First-principles data

* cobalt nickel germanide (CoNi2Ge3) in P4/mmm: r2SCAN formation energy 0.07 eV atom⁻¹
* NaCu2PSe4 in I-42m: WC formation energy -0.32 eV atom⁻¹
* Hf5Ag intermetallic in P4/mmm: LDA formation energy -0.04 eV atom⁻¹
* CdPSeO2 in C2/m: rVV10 formation energy -1.21 eV atom⁻¹
* hafnium vanadium carbide (Hf2VC) in P63/mmc: PET-OMat-S (machine-learned potential) formation energy -0.27 eV atom⁻¹
* LaTaO4 in P4/nbm: rev-vdW-DF2 (remark: doubtful: it includes the strain energy of another functional's geometry) formation energy -3.42 eV atom⁻¹
* TlPSSe2 in Immm: HSE06 formation energy -0.30 eV atom⁻¹
* YCuSSe in P3m1: HSE06 (remark: doubtful: it includes the strain energy of another functional's geometry) formation energy -1.54 eV atom⁻¹